r2SCAN run on BeB2N2 (P3m1) finished: calculated density = 3.01 g cm⁻³, cohesion energy = 5.81 eV atom⁻¹
r2SCAN run on RhPd2As6(0 0 1) surface (Pbca, orthorhombic) (remark: on (001), S next to Pd, H to As) finished: H2S dissociation barrier relative to the adsorbed molecule at the r2SCAN level = 0.34 eV, H2S dissociation TS energy (r2SCAN) = -0.1 eV, r2SCAN final-state (FS) energy of H2S split into neighbouring adsorbates = -0.29 eV
HSE06+D3 run on K7AsS2 (Cmcm, orthorhombic) finished: E_form = -0.93 eV atom⁻¹
r2SCAN run on yttrium monoselenide (YSe) (R3m, rhombohedral) finished: E_form = -2.00 eV atom⁻¹
r2SCAN+rVV10 run on tin dioxide (SnO2) (P21/c, monoclinic) finished: B0 = 201 GPa; vs expt.: SnO2 (P42/mnm): bulk modulus = 212.3 GPa (adiabatic)
r2SCAN+rVV10 run on BaIn2Al2 (I4/mmm) finished: calculated density = 5.30 g cm⁻³, energy above the convex hull of competing phases = 30 meV/atom, cohesion energy = 3.37 eV atom⁻¹, Fermi-level density of states = 0.25 per eV per atom
r2SCAN run on ScCoSi (Pnma, orthorhombic) finished: maximum local moment m_max = 0.63 Bohr magnetons, magnetisation μ0M = 0.00 T, abs(P(EF)) = 0.00 %, energetic preference for ferromagnetism over the lowest-lying alternative ordering = -8 meV per magnetic atom
r2SCAN run on Tb2ScNi2 (R-3, rhombohedral) finished: shear modulus = 10 GPa, elastic modulus = 28 GPa
r2SCAN+rVV10 run on lanthanum dysprosium oxide (LaDyO3) (Pnma, orthorhombic) finished: calculated density = 7.67 g cm⁻³, energy above the convex hull of competing phases = 13 meV/atom
r2SCAN run on CsC8 (P6222) finished: shear modulus = 70 GPa, elastic modulus = 172 GPa
r2SCAN+rVV10 run on NaSrAlH2F4 (P321, trigonal) finished: calculated band gap = 4.15 eV
r2SCAN run on CaNi2Zn3(30-31) surface (P6/mmm, hexagonal), NM calculation finished: E_surf = 1.29 J/m^2
r2SCAN run on Nb3Bi (P4/nmm, tetragonal) finished: volume per atom = 21.6 Å³ per atom
r2SCAN run on Pd3S (Cmcm, orthorhombic) finished: B0 = 126 GPa
r2SCAN run on Ti2Cr2C3 (C2/m, monoclinic) finished: B0 = 197 GPa
r2SCAN run on HfFe6Ge6 (Immm, orthorhombic) finished: B0 = 142 GPa
r2SCAN+rVV10 run on SrSn2As2 (R-3m, rhombohedral) finished: magnetic moment = 0.00 Bohr magnetons per atom
r2SCAN+rVV10 run on NaSrZr2Zn6 (R3m, rhombohedral) finished: volume per atom = 22.1 Å³ per atom
r2SCANh run on Ag32OsO2(N2SO2)7N2 (P1, triclinic) (remark: the magnetic order is undecided) finished: magnetic moment = 0.03 Bohr magnetons per atom
r2SCAN run on V2Mo2O11 (P21/m) finished: E_form = -2.23 eV atom⁻¹
r2SCAN run on LuNb3O6 (R-3) finished: calculated density = 6.33 g cm⁻³, energy above the convex hull of competing phases = 116 meV/atom, cohesion energy = 6.89 eV atom⁻¹
r2SCAN+U run on strontium molybdate(IV) (SrMoO3) (C2/m, monoclinic), (0 2 1) surface plane finished: NH3 adsorption energy at a metal or metalloid cation site = -1.29 eV
r2SCAN run on BaGa4O7(10-11) surface (P63/m, hexagonal) finished: E_surf = 1.22 J/m^2
r2SCAN+U run on Li2MnP4O12 (Pnma, orthorhombic) finished: calculated density = 2.88 g cm⁻³, energy above the convex hull of competing phases = 10 meV/atom
HSE06, as a correction to r2SCAN+rVV10 run on Li2HgCl4(1 0 0) surface (Fd-3m, cubic) (remark: about 0.5 eV more on a face of like energy) finished: IP_HSE06 = 8.18 eV, hybrid-functional (HSE06) electron affinity at the most stable facet = 4.41 eV
r2SCAN run on RbCuHfS3(0 1 1) surface (Cmcm, orthorhombic) finished: E_surf = 0.48 J/m^2
r2SCAN run on Ag4Hg4V3O12(AsO4) (P2, monoclinic) finished: volume per atom = 14.5 Å³ per atom
r2SCAN run on MgZr16CdC8Te6 (P-6) finished: calculated density = 6.97 g cm⁻³, cohesion energy = 6.18 eV atom⁻¹, Fermi-level density of states = 0.289 per eV per atom
r2SCAN run on Mn2Au2OS3 (P3m1, trigonal) finished: volume per atom = 17.7 Å³ per atom
the study of adsorption in HSE06 (starting from r2SCAN+rVV10's structures) run on Pd2GaAlOs4As4Te6 (P-1), (100) surface, slab: large finished: CO adsorption energy (HSE06) = -0.38 eV
r2SCAN run on Ru2PtAl4 (I4/mmm) finished: calculated band gap = 0.00 eV
r2SCAN run on aluminum antimonate (AlSbO4) (P2/c, monoclinic), (1 1 -1) surface plane finished: VBM depth below vacuum = 7.43 eV